DFT results

Crystal & Space group & System & Functional & Result \\
\hline
GeSi8C3 & Cm & +2% uniaxial strain along [001] & LAK & DOS near EF (about ±0.4 eV) 0.102 states/eV per atom \\
Al1 Cu2 Ga1 O4 & P-3m1, #164 & under biaxial strain of +2.4% in the (10-10) plane & DFT-PBEsol & cell parameter along the c axis 11.62 angstrom; volumetric mass density 5.566 g/cm³; average distance from each atom to its closest neighbor 1.901 angstrom; min. Ga–1NN distance 1.969 angstrom; maximum first-shell bond length around gallium 2.004 angstrom; relative change in the (10-10) interplanar spacing -1.559 % \\
Pb1 S1 Sn1 Te1 & Pmm2, #25 & +1% biaxial (001) strain at constant perpendicular cell length & DFT (LDA) & average distance from each atom to its closest neighbor 2.902 angstrom; min. S–1NN distance 2.725 angstrom; maximum first-shell bond length around sulfur 3.073 angstrom \\
Sc2CS & P3m1 & - & GW (G₀W₀@PBE) & theoretical minimum direct band gap 2.113 eV \\